Computed values

splitting of chemisorbed CH₃O into adsorbed CH₃ and an oxygen adatom on Si-terminated CoSi₂(111) | rev-vdW-DF2 | transition-state C–O bond length for the bond being broken 2.09 Å | imaginary frequency of the transition state (magnitude, rigid slab) 464 cm⁻¹ | q_ads(TS), net Bader charge -1.07 e | zero-point energy contribution to the forward activation barrier -0.10 eV
HfCl₄ adsorbed on silicon (100)-(2×1) with one NH₂ and one H on every dimer, the NH₂ groups lined up on the same side of the row, non-dissociative adsorption, θ = 0.85 nm⁻² | rev-vdW-DF2//r2SCAN+rVV10 (remark: not checked against measurements) | adsorption energy E_ads (negative = exothermic) -1.60 eV
B1 TiC, Ru atom occupying a Ti lattice site | GGA-PBEsol (remark: not checked against measurements) | hydrostatic strain-induced shift in formation energy at ΔV/V = -1.5% -32 meV | hydrostatic strain-induced shift in formation energy at ΔV/V = +1.5% 33 meV | formation energy shift under -2% in-plane biaxial strain on (001) -83 meV | formation energy shift under +2% in-plane biaxial strain on (001) 56 meV | formation energy relative to the unstrained crystal at -1% strain under [100] uniaxial stress -16 meV | formation energy relative to the unstrained crystal at +1% strain under [100] uniaxial stress 11 meV
Sc,Nb co-doped antipolar orthorhombic Pbca HfO₂ with 3.12% Sc and 3.12% Nb on the cation sites, zero external stress, random alloy modelled by one Hf₃₀ScNbO₆₄ SQS | r²SCAN (remark: not checked against measurements) | relative energy (polar Pca2_1 phase = 0) -15.4 meV per formula unit
cubic diamond (C), S at a substitutional site, q = +1, S = 1/2, n_def = 1 × 10²⁰ cm⁻³, no scattering by free electrons or holes | r2SCAN + T-matrix and Boltzmann transport (remark: this method missed its lab check on dopants that give free carriers; leaves out scattering by the defect's spin or reorientation) | κ_ph at 300 K for a 20 nm phonon-boundary scattering length 59.0 W/(m·K) | κ_ph at 300 K for a 100 nm phonon-boundary scattering length 147 W/(m·K) | κ_ph at 300 K for a 1000 nm phonon-boundary scattering length 285 W/(m·K)
the reaction Ni(CH3CH(CH3)NCHCHNC(CH3)CH3)* → Ni* + CH3CH(CH3)NCHCHNC(CH3)CH3* on Ni/Si-terminated NiSi(111) | RPBE//rev-vdW-DF2 (remark: this method puts whole depositions too far uphill; the surface itself rearranges) | energy change of the surface reaction, each species adsorbed on its own -0.44 eV
a-InGaZnO₄ (cooling rate 270 K/ps), O vacancy (charge +1; the missing O was bonded to 2 In and 1 Ga; nearest metals Ga at 2.0 Å, In at 2.3 Å, In at 2.6 Å, Zn at 2.8 Å and In at 3.1 Å) | HSE06 on r2SCAN geometries (remark: not checked against measurements; a learned potential made the glass; this form is never the stable one in HSE06) | rms width of the whole ESR spectrum from In, Ga and H hyperfine coupling 112.5 mT | rms EPR linewidth ΔB_rms (whole pattern, In, Ga and H hyperfine structure, top-contributing nucleus left out) 44.2 mT | spin PR (fraction of the ~170-atom supercell) 0.074
conversion of adsorbed IrCl(CO)₃ and adsorbed AlH₃ into adsorbed Ir(CO)₃ and adsorbed AlH₃Cl on Al/Ir-terminated IrAl(110) | optB88-vdW//rev-vdW-DF2 (remark: this method puts whole depositions too far uphill; a bond is so stretched that an adsorbate may be little more than its pieces) | energy change of the surface reaction, each species adsorbed on its own -1.11 eV
(10-14) MgCl₂, reaction Mg(NMe3)* + 2 Cl* → Mg vacancy + MgCl2(NMe3)(g) at a top Mg atom (originally bonded to 5 Cl), 1.56 nm² slab cell | r2SCAN+rVV10 (remark: not checked against measurements) | desorption energy of the etching product 3.10 eV
additional C atom in a-Ti₄₂Si₈N₅₀, in one cell, at the most stable site, with nearby atoms Si 1.88, Ti 2.09, Ti 2.18, Ti 2.23, Ti 2.30, Ti 2.30 Å away, without zero-point energy | PBEsol on rescaled r2SCAN geometries (remark: not checked against measurements; a learned potential made the glass) | solution energy at the most stable site (per atom, from diamond) -0.25 eV
polar Pca2_1 ZrO₂(001) slab between the B faces of two ZrB₂(0001) electrodes shorted together, monodomain ferroelectric 8 cation layers thick, AlB₂-phase ZrB₂ strained to be commensurate with it, sharp interfaces, zero of polarization at cubic fluorite | RPBE on r2SCAN+rVV10 geometries (remark: the same calculation in HSE06 missed its lab check) | Schottky barrier for electrons Φ_Bn (P away from the contact) 1.51 eV | electron barrier height for polarization directed toward the interface 1.65 eV | Φ_p (P pointing away from the interface) 2.48 eV | Φ_p (P pointing toward the interface) 2.35 eV
hafnium rhodium boride HfRh₃B (space group No. 221), relaxed using the r2SCAN functional | GGA-PBEsol (remark: its Fermi surface is small, so slight doping could change this greatly; it has a gap, or nearly one, in some functional, so may be no metal) | specific Sharvin conductance, (001) plane 0.0141 ×10¹⁵ S/m² | specific Sharvin conductance, (110) plane 0.0139 ×10¹⁵ S/m² | specific Sharvin conductance, (111) plane 0.0138 ×10¹⁵ S/m²
hydroxylated monoclinic HfO₂(-111) surface (2.3 terminal OH/nm², 2.3 bridging OH/nm²), surface O atom (bonded to Hf, and to Si of the adsorbate; accepting an H bond from O; level with the adsorbate-free surface's top heavy atom) beside the adsorbed product of the step O-SiMe2(NMe2)* + H2O → O-SiMe2(OH)* + HNMe2 (earlier: SiMe2(NMe2)2 binds at O-H and loses NMe2 as HNMe2), adsorbed at a surface density of 0.76 × 10¹⁴ per cm² | PBEsol ΔSCF on r2SCAN+rVV10 geometries (remark: its lab check passed, but had no case like this; the product may have lower forms) | O 1s binding energy (referenced to the vacuum level of the adsorbate-free surface, calibrated to one measured line) 535.63 eV | ΔE_B(O 1s) relative to the substrate line 0.28 eV
amorphous oxide with a metal composition of In:Ga:Zn = 1:3:2, Ga atom (bonded to 4 O; 3.93 Å from the defect) at interstitial H (charge -1; as H on metal; nearest metals Zn at 1.7 Å, Zn at 2.1 Å, Ga at 2.5 Å, In at 3.2 Å and Zn at 3.4 Å) | HSE06 on r2SCAN geometries (remark: such values missed their lab check; a learned potential made the glass; usually not the lowest form at this charge) | C_Q(⁷¹Ga) -22.3 MHz
amorphous ternary oxide containing indium and zinc in a mole ratio of 1 to 1, In atom (neighbours O at 2.11, 2.12, 2.15, 2.19, 2.24 and 2.36 Å; nearest metal In at 3.12 Å; 2.94 Å from the defect) at interstitial H (charge +1; as a hydroxyl; nearest metals Zn at 2.5 Å, Zn at 2.5 Å, In at 2.8 Å, In at 2.9 Å and In at 3.1 Å) | LAK on r2SCAN geometries (remark: such values missed their lab check, which had only other elements; a learned potential made the glass) | ¹¹⁵In nuclear quadrupole coupling constant (C_Q) 66 MHz | asymmetry parameter η of the electric field gradient tensor 0.46
amorphous oxide with a metal composition of In:Ga:Zn = 4:1:1, In atom (neighbours O at 2.05, 2.11, 2.15, 2.23, 2.30 and 2.62 Å; nearest metal Ga at 3.18 Å; 4.9 Å from the defect) at an O vacancy (charge +1; the missing O was bonded to 3 In and 1 Zn; nearest metals In at 2.2 Å, In at 2.3 Å, Zn at 2.6 Å, In at 2.6 Å and Ga at 3.3 Å) | LAK on r2SCAN geometries (remark: a learned potential made the glass; it may ionize in a larger cell; this form is never the stable one in HSE06) | spin-up minus spin-down s-electron count in the atomic PAW sphere 0.004 electrons | p spin population ρ_p inside the atom's PAW sphere 0.001 electrons | d-orbital spin population in the atom's PAW sphere 0.000 electrons
corundum-type Ga₂O₃, Si atom occupying a Ga lattice site | HSE06 (remark: this method missed its lab check) | highest stable defect charge state 1 e | lowest stable charge state 0.00 e
bare α-Al2O3(0001), I atom (in I3Si; bonded to Si) of reacted SiI4 (split into I3Si (on Al and O) and I (on Al)), coverage 0.73 per nm² | r2SCAN on r2SCAN+rVV10 geometries (remark: other products may be lower) | Bader effective charge of iodine in the ground state -0.50 e | net Bader charge of the core-ionized iodine atom, core-hole charge included 0.14 e | adsorbate Bader electron gain in the core-hole state (overstates charge transfer) 0.16
intermetallic YZnSn (space group No. 194), relaxed using the r2SCAN functional | HSE06 | v_F (Fermi-surface average) 6.21 ×10⁵ m/s
gas-phase reaction HfI4 + Si(OH)(NH2)3 → Hf(OSi(NH2)3)I3 + HI, second reactant: a molecular model of a silanol on nitride; surface modeled: silicon nitride | transition-state theory with Eckart tunneling on PBE0-D3(BJ)//ωB97X-D3(BJ) (remark: not checked against measurements; another of the model's groups binds in the highest saddle, which may lie too low; overstated, as the saddle lies below the reactants) | log10 rate constant (cm3 molecule-1 s-1, 100 °C, high-P limit) -9.9 | log10 rate constant (cm3 molecule-1 s-1, 200 °C, high-P limit) -10.9 | log10 rate constant (cm3 molecule-1 s-1, 300 °C, high-P limit) -11.8 | log10 rate constant (cm3 molecule-1 s-1, 400 °C, high-P limit) -12.5
clean tungsten (110) surface, reaction [C4H10O3Si]H* + MoCl5 → [C4H10O3Si]MoCl4* + HCl at a full inhibitor layer of butyltrihydroxysilane (bound by Si(nBu)(OH)3 → SiC4H11O3* + ½ H2; 5.4 per nm²), less one molecule per cell,, in-plane cell area 1.48 nm² | rev-vdW-DF2//r2SCAN+rVV10 (remark: not checked against measurements; the reference layer relaxed to a lower form; the separated products may be too high) | reaction energy from the separated reactants to the separated products -1.12 eV
CHCHCH(O)CHCCC* dissociation to CCHCH(O)CHCCC* + H* at the (10-11) surface of ruthenium | harmonic transition-state theory on r2SCAN+rVV10//rev-vdW-DF2 (remark: the same calculation in rev-vdW-DF2 missed its lab check on barriers) | log10 of the forward rate coefficient in s⁻¹ at 200 °C 11.4 | log10 of the forward rate coefficient in s⁻¹ at 300 °C 11.7 | log10 of the forward rate coefficient in s⁻¹ at 400 °C 12.0 | log10(k_rev/s⁻¹) at 300 °C, per site at unit coverages 3.5
bcc Mo(110) with one adsorbed Ta atom per cell, 112 Å² surface cell | LAK + Boltzmann transport (remark: the same calculation in r2SCAN missed its lab check) | 1 − p, with p the Fuchs specularity parameter (0 for specular reflection) 0.423 | Δρ·d per surface, thick-film limit, averaged over current directions 4.60 μΩ cm nm | excess resistivity × film thickness per surface, thick-film limit, for current flow along [001] 5.65 μΩ cm nm | excess resistivity × film thickness per surface, thick-film limit, for current flow along [1-10] 3.56 μΩ cm nm | diffuse scattering cross-section per defect, σ_diff 37.0 Å² | increase in ρt over the clean surface, normalized to 1 defect per nm² 4.03 μΩ cm nm
gaseous CuI, name: copper monoiodide | ωB97M-V//ωB97X-D3(BJ) (remark: not checked against measurements; includes a large, rough spin-orbit shift) | adiabatic ionisation potential (AIP) 8.75 eV
CuO(acac) on Cu(111), acac: acetylacetonate | r2SCAN+rVV10//rev-vdW-DF2 (remark: the same calculation in rev-vdW-DF2 missed its lab check) | formation energy taking Cu(s), CH₄(g), H₂O(g) and H₂(g) as the reference states 5.96 eV
intermetallic NiAl (space group No. 221), Ni vacancy | r²SCAN (remark: this method missed its lab check on diffusion in compounds) | defect formation energy (effective), E_f^eff, for the on-stoichiometry crystal at 300 °C 0.68 eV
hafnon (HfSiO₄), P atom occupying a Si lattice site neighboring a H interstitial, charge -2, C1 symmetry, atom: the defect's H, with 2 Si as neighbours | r²SCAN (remark: the structure may be metastable in r2SCAN) | Einstein frequency along the stiffest axis (all other atoms fixed) 2031 cm⁻¹ | middle principal Einstein frequency of the atom with the rest of the lattice held fixed 1365 cm⁻¹ | Einstein-oscillator wavenumber ν̃_E for one atom vibrating along its axis of smallest force constant in an otherwise rigid lattice 1007 cm⁻¹
reaction 5/8 Mo3Si(s) + Si2Cl6(g) → 3/8 Mo5Si3(s) + 3/2 SiCl4(g) | rev-vdW-DF2 (remark: not checked against measurements) | electronic energy of reaction -0.46 eV | Gibbs free energy change at 200 °C for gaseous reactants and products each at 1 bar -0.73 eV | Gibbs free energy change at 300 °C for gaseous reactants and products each at 1 bar -0.78 eV | Gibbs free energy change at 400 °C for gaseous reactants and products each at 1 bar -0.82 eV
H₂* + F* → HF* + H* on Ir(111) predosed to 7.8 F per nm², slab cell with a surface area of 1.03 nm² | r2SCAN+rVV10//rev-vdW-DF2 (remark: the same calculation in rev-vdW-DF2 missed its lab check on clean surfaces' barriers; an adsorbed state may be short-lived) | E_TS − E_IS, with the reactants adsorbed separately as the initial state 0.16 eV
amorphous HfO2 on amorphous In2O3, mean line of the regular Hf atoms inside the amorphous HfO2 in a stack | r2SCAN ΔSCF on HSE06 geometries (remark: one small model of the interface) | Hf 4f core-electron binding energy shift (ΔCEBE) from gas-phase HfF₄ (vacuum-level reference) to the solid (amorphous In₂O₃ VBM reference) -10.61 eV
alpha-quartz SiO₂, As atom occupying a Si lattice site neighboring a F interstitial, charge +1, spin 1/2, about C1 symmetry, nucleus: O with 2 Si at 1.65 Å, 1.93 Å from the atom with the most spin | HSE06 | oxygen-17 hyperfine interaction tensor eigenvalue closest to zero -48.2 MHz | ¹⁷O principal hyperfine coupling constant (middle by magnitude) -49.0 MHz | ¹⁷O A-tensor eigenvalue of largest magnitude -255 MHz | core correction A_1c to the ¹⁷O Fermi-contact hyperfine coupling 56.5 MHz
single Cu adatom on monolayer h-BN | GGA-PBEsol (remark: the same calculation in r2SCAN+rVV10 missed its lab check on metal adatoms) | adatom adsorption energy, E_ads = E(slab+atom) − E(slab) − E(atom) -0.477 eV